| Formula | Space group | Functional | Computed DD-RSH-CAM direct–fundamental gap difference Eg,dir − Eg [eV] |
|---|---|---|---|
| ordered Sc0.25Al0.75N | Pmn2_1 | DD-RSH-CAM | 0.00 |